First-principles data

ωB97M-V/C-PCM//B3LYP-D4 gives Si–N bond cleavage in Si(NHSiH3)(NH2)2-NH2 (silicon nitride cluster model) via acid hydrolysis with aqueous H3O⁺ (with 3 extra explicit water molecules and 1 M etchant, via an associative route) (remark: this method missed its lab check) a ΔG_TS1 relative to the sum of the isolated reactants (Si–O bond making, T = 25 °C) of -11.0 kJ/mol, a ΔG of the first intermediate (adduct) vs. separated reactants at 25 °C of -21.8 kJ/mol, a Gibbs free energy of the second intermediate (adduct) relative to the separated reactants at 25 °C of -8.3 kJ/mol, a G_rel of the 3rd intermediate (adduct, T = 25 °C, zero at isolated reactants) of 2.8 kJ/mol and a ΔG(separated reactants → adduct Int4) at 25 °C of -76.0 kJ/mol. r²SCAN on r²SCAN+rVV10 geometries predicts that reacted RuO4 (inserted into a surface bond) on germanium (100) surface in the 2×1 reconstruction with one chlorine atom bonded to each dimer atom (surface coverage 0.78 nm⁻²) (remark: other products may be lower) has an adsorbate-induced VL shift vs. the surface before adsorption of 0.08 eV. B3LYP-D4/C-PCM gives the second transition state in the aqueous cleavage of the Si-H bond of Si(SiH3)3-H (a cluster model of silicon) by water (helped by F⁻) (3 further explicit waters, etchant at 1 mol/L, associative path; at this point: Si-H breaks and H transfer) an imaginary frequency magnitude of 101 cm⁻¹. DFT (r2SCAN) predicts that an In atom (with a share of the trapped electrons; neighbours O at 2.12, 2.18, 2.30 and 2.52 Å; nearest metal Zn at 3.11 Å; 3.77 Å from the defect) at interstitial H (charge -1; as a hydroxyl; nearest metals Zn at 2.5 Å, Zn at 2.8 Å, In at 2.8 Å, In at 2.8 Å and Zn at 2.8 Å) in a-InGaZnO (In:Ga:Zn = 5:1:3) (remark: a learned potential made the glass; it may ionize in a larger cell; metals trap two of the electrons, and in HSE06 such forms are almost never as stable as charge +1; includes a lasting rearrangement of the glass) has a gain ΔNs in sphere-integrated s-state occupation, referenced to the same atom in the defect-free system of 0.20. RPBE ΔSCF on r²SCAN+rVV10 geometries gives a C atom (in CO; bonded to O, and to 4 W of the surface) of the adsorbed product of the step Co(C5H5)(CO)* → Co(C5H5)* + CO* (earlier: CoCp(CO)2 dissociates at its bond to CO) on bare W(110) surface (surface coverage 0.88 nm⁻²) (remark: not checked against measurements; the product may have lower forms) a C 1s CLS (ref. C bonded to O and Co in gaseous Co(C5H5)(CO)2, work function of the adsorbate-free surface added) of -3.14 eV. hybrid DFT (HSE06) gives a near-interfacial H_i defect in a heterostructure of HfO2/SiO2 on Si0.75Ge0.25(001) epitaxially strained to Si (0.0 Å into the Si0.75Ge0.25 from interface 1, the upper (001) face of Si0.75Ge0.25 against SiO2, bonded to 1 Ge + 1 Si at charge +1, bonded to 1 Si at charge -1) (remark: one site in one model; this method missed its lab check) an isotropic HFCC (73Ge) of the atom with the largest spin population, charge state 0 of -112.6 MHz. DFT (r2SCAN) gives B trapped at a vacancy of Ir in IrO2 (P4_2/mnm, no. 136) (B coordinated by 3 O) (remark: rough, from a coarse k-mesh) a relaxation volume of -4.4 Å³. rev-vdW-DF2 gives subsurface interstitial B under the Al-terminated NiAl(100) surface (1.5 B atoms/nm², most stable site 2.15 to 4.3 Å deep) (remark: this method missed its lab check on pure metals; run without spin, though it may be magnetic) an energy referenced to boron adsorbed on the surface of 2.44 eV. PBE0-D3(BJ)//ωB97X-D3(BJ) gives the gas-phase ion-pair formation e⁻ + AsH(NEt2)2 → As(NEt2)2⁺ + H⁻ + e⁻ (remark: not checked against measurements) a thermodynamic threshold (T = 0 K) of 7.77 eV. optB88-vdW//rev-vdW-DF2 predicts that Ru(Me-amd)2(CO)2 adsorbed on Ru(10-15) precovered with 23.6 B per nm² (1.69 nm² cell, Me-amd: N,N'-dimethylacetamidinate) (remark: the same calculation in rev-vdW-DF2 missed its lab check on clean surfaces; the search may have missed a lower arrangement of the layer) has an adsorption energy E_ads (negative = bound) of -3.72 eV. r²SCAN molecular dynamics predicts that the recoil ejection of SiF from the surface of α-cristobalite SiO2(101) with 4.9 F per nm² (kick 50° from the outward normal at a random open azimuth to the group SiF as a whole, which has 3 Si-O bonds to the surface and whose Si lies 1.45 Å below the highest atom, 1.63 nm² cell at 0 K, one trajectory after a recoil of 29.55 eV) has a maximum atomic displacement in the slab as the SiF clears the surface of 0.86 Å. r²SCAN+rVV10 predicts that the band of the rock of NH2 bonded to Si (3 modes per cell) at the reacting site before the step N-H* + RuCp2 → N-Ru(C5H5)* + CpH on β-Si3N4(0001) with NH2 and NH coverages of 6.0 and 6.0 nm⁻² (1.5 nm² supercell) (remark: such values missed their lab check in r2SCAN+rVV10) has an intensity-weighted band center in the harmonic approximation of 875 cm⁻¹ and a harmonic frequency of the deuterated isotopologue (D replacing H) of 697 cm⁻¹. DLPNO-CCSD(T)/CBS//B3LYP-D4 plus ωB97M-V/SMD solvation gives Si-Ge bond breaking by F⁻(aq) in SiGe modeled as a SiH2(GeH3)-GeH3 cluster (plus 2 explicit H2O, etchant conc. 1 M, proceeding associatively on a path other than the lowest found) (remark: this method missed its lab check; rough, as a constrained structure stands in for a saddle; ωB97M-V's barriers for Ge and SiGe are far above those from measured etch rates) a largest free energy barrier at 25 °C measured from the reactants or any preceding minimum of 74.0 kJ/mol. r²SCAN+rVV10 predicts that Ru(EtCp)2 adsorbed on a free monolayer of WS2 (not dissociated, surface concentration 0.72E14 cm-2) has a net charge of the adsorbed species by Bader partitioning of -0.01 e and a change in vacuum level on adsorption of -0.14 eV. HSE06 on r²SCAN geometries predicts that an O atom (bonded to 2 Ga and 1 Zn; 3.21 Å from the defect) at an O vacancy holding one H (charge +1; as H on metal; the missing O was bonded to 1 Ga and 2 Zn; nearest metals Zn at 1.6 Å, Zn at 1.9 Å, Ga at 2.8 Å, Ga at 3.2 Å and Ga at 3.4 Å) in non-crystalline Ga-Zn oxide of metal composition Ga:Zn = 1:1 (remark: such values missed their lab check; a learned potential made the glass; includes a lasting rearrangement of the glass) has a ¹⁷O quadrupolar coupling constant C_Q of 5.09 MHz. RPBE on r²SCAN geometries predicts that the Ca_Al defect in Mo3Al (Pm-3n, no. 223) (rich limits from the elemental reference phases or the onset of spontaneous vacancy formation, neglecting secondary compound phases) (remark: not checked against measurements) has a Ca impurity formation energy in the Mo-rich limit, referenced to bulk Ca of 3.81 eV and a Ca impurity formation energy in the Al-rich limit, referenced to bulk Ca of 4.73 eV. DFT (r2SCAN) predicts that an O atom (bonded to 1 In and 2 Ga at 1.83 to 2.19 Å) in a-InGaZnO (In:Ga:Zn = 1:2:1) (no defects, quench #6) (remark: such values missed their lab check; a learned potential made the glass) has a ¹⁷O quadrupolar coupling constant C_Q of 5.80 MHz and an electric field gradient asymmetry parameter of 0.20. HISS gives O_As–V_As in GaAs (total magnetization (μB): 1 for q = -1, 0 for q = -2, metastable minimum for q = -1) (remark: one charge is never the lowest (negative U); the same atoms are lower as another defect; this method missed its lab check) a (−/2−) defect level above the top of the valence band of 1.30 eV and a (−/2−) defect level below the bottom of the conduction band of 0.43 eV. RPBE on r²SCAN geometries predicts that the Ag_i defect in NbN (P-6m2, no. 187) (remark: not checked against measurements; a lower, disordered structure isn't counted) has an E_sol(Ag) vs. bulk Ag of 12.89 eV. HSE06 ΔSCF on r²SCAN geometries predicts that an In atom (neighbours O at 2.07, 2.12, 2.16, 2.33 and 2.40 Å; H at 1.81 Å; nearest metal Ga at 3.01 Å; 1.81 Å from the defect) at an O vacancy holding one H (charge -1; as H on metal; the missing O was bonded to 2 In and 1 Ga; nearest metals Ga at 1.5 Å, In at 1.8 Å, In at 2.3 Å, Ga at 3.0 Å and Ga at 3.3 Å) in non-crystalline In-Ga oxide of metal composition In:Ga = 1:1 (remark: not checked against measurements; a learned potential made the glass; it may ionize in a larger cell; metals trap two of the electrons, and in HSE06 such forms are almost never as stable as charge +1; without the cell's charged background, about 0.2 eV higher per unit of positive charge) has a core-electron binding energy shift ΔCEBE of In 3d from the In mean in the defect-free film of -0.67 eV. ωB97M-V/C-PCM//B3LYP-D4 gives the aqueous oxidation of the In-Sb bond of In(OH)2(H2O)-SbH2 (a cluster model of InSb) by Br2 (3 further explicit waters, etchant at 1 mol/L, multistep oxidation) (remark: this method missed its lab check; no saddle was found, so a constrained structure stands in for it; includes the metal's uptake of water; the metal may hold too few waters) a ΔG_TS1 vs. separate reactants (Sb-Br forms, Br-Br breaks, 25 °C) of 2.7 kJ/mol. hybrid DFT (HSE06) gives Ca_Hf–Nb_Hf in monoclinic HfO2 (charge -2, spin 1/2, about C1 symmetry, nucleus: Ca with 7 O at 2.21 to 2.41 Å, part of the defect, 3.26 Å from the atom with the most spin) (remark: the isotropic part lacks core polarization) a ⁴³Ca Fermi-contact hyperfine constant of -0.51 MHz and an anisotropic ⁴³Ca hyperfine constant b (A∥ = a + 2b) of -0.15 MHz. PBE0-D3(BJ)//ωB97X-D3(BJ) predicts that the gas-phase oxidative addition IrCp + CH3OH → IrH(CH3O)Cp (remark: the same calculation in ωB97M-V missed its lab check on activation energies; strong spin-orbit coupling is left out) has an activation enthalpy at 298 K relative to the separated reactants on the singlet surface of -70.2 kJ/mol. PBEsol on r²SCAN geometries predicts that Pd-for-Ta substitution in amorphous Ta50C25N25 (mean of the per-site values) (remark: not checked against measurements; a learned potential made the glass; some hops end in hardly any well; sites were chosen for an easy hop of the host's atom) has a barrier to jump into a neighbouring Ta vacancy of 0.22 eV. DFT (r2SCAN) predicts that Ag_Zn–Si_Zn in ZnO (charge +1, C1 symmetry, local vibrational mode: the 5th highest of 5, in a phonon gap) (remark: its lab check passed, but had no case like this) has a ν_harm of 277 cm⁻¹ and a harmonic vibrational frequency with silicon-30 substituted for the defect's silicon-28 atom of 276 cm⁻¹. r²SCAN+rVV10//rev-vdW-DF2 gives CHCCCHCHO* on Rh(100) (remark: the same calculation in rev-vdW-DF2 missed its lab check) a ΔEf (vs. CH4(g), H2O(g), H2(g)) of 5.62 eV. r²SCAN with half a core hole gives an O atom (neighbours Ga at 1.91 Å (which has 5 O), Ga at 1.93 Å (5 O), Ga at 1.94 Å (5 O)) in a-Ga2O3 (quenched structure 5, no defects, broadening of 1 eV, energy axis shifted so the ZnO peak matches experiment) (remark: not checked against measurements; a learned potential made the glass) an O K-edge σ_abs at peak 1 of 5 of 1.09 Mb, a cross section at the 2nd of 5 maxima in the O K-edge NEXAFS of 1.08 Mb, an oxygen K-edge X-ray absorption cross section at peak 3 of 5 of 0.77 Mb, an O K-edge XAS intensity at the top of peak 4 of 5 (as a cross section) of 0.67 Mb and an O K-edge XAS intensity at the top of peak 5 of 5 (as a cross section) of 0.59 Mb. r²SCAN-D4/SMD//B3LYP-D4 predicts that the aqueous cleavage of the Ga-O bond of GaCl2(H2O)-OGa(OH)2(H2O) (a cluster model of Ga2O3) by HF (3 further explicit waters, etchant at 1 mol/L, a path on which the metal first binds the new group) (remark: this method missed its lab check; includes the metal's uptake of water; the metal may hold too few waters; forms with a further bridge, which can be much lower, were left out) has a Gibbs free energy of the reactant complex relative to the separated reactants at 25 °C of -16.5 kJ/mol, a ΔG_TS1 relative to the sum of the isolated reactants (Ga–F bond making, T = 25 °C) of 0.4 kJ/mol, a Gibbs free energy of the intermediate (bond intact, new non-water ligand on the metal) relative to the separated reactants at 25 °C of -26.3 kJ/mol, a Gibbs energy at 25 °C of the second transition state, where the gallium–oxygen bond breaks, referenced to infinitely separated reactants of -1.4 kJ/mol and a ΔGPC relative to isolated reactants (T = 25 °C) of -14.3 kJ/mol. rev-vdW-DF2 predicts that SiH4 on CoSi2(111), Si termination, precovered with 4.0 (Cp) per nm² (1.49 nm² surface supercell) (remark: this method missed its lab check on clean surfaces; the layer has a lower arrangement that the search missed; the clean surface's cell may differ in width) has a ΔE_ads relative to the clean surface (positive = weaker adsorption) of -0.06 eV. DFT (r2SCAN) gives Ca_Zr–Ti_Zr in baddeleyite (ZrO2) (defect charge of -2) (remark: such values missed their lab check) an initial-state chemical shift of the oxygen 1s binding energy for one atom 4.2 Å from the centre of the defect, referenced to the perfect lattice of -0.73 eV. HSE06-D3(BJ)//r²SCAN+rVV10 predicts that the etch step *AlF2 + *O + HF(g) + HF(g) → *AlF2-F + *O-H + HF(g) (HF splitting its H-F bond over AlF2 and O, with a second HF as the proton's relay) on a-Al2O3 with F at an areal density of 7.2 × 10¹⁴ cm⁻² (initial coordination shell of the Al atom at the site: 2 F at 1.65 and 1.72 Å, 2 O at 1.79 and 1.82 Å, supercell area 1.11 nm²) (remark: not checked against measurements; a better way to the gas may need less; one patch of a glass that a learned potential made; one site of one small amorphous model; the surface is metastable, as it has a lower form) has an E_des of the gaseous product of 0.74 eV. r²SCAN+rVV10 with HSE06 band edges gives the I_Sb defect in GaAlSb2 (P-4m2, no. 115) (ordered compound, μi set to the pure elements) (remark: not checked against measurements) an E_form (EF at midgap) of 1.23 eV and a thermodynamically stable charge state at EF = E_VBM + Eg/2 of 2 e.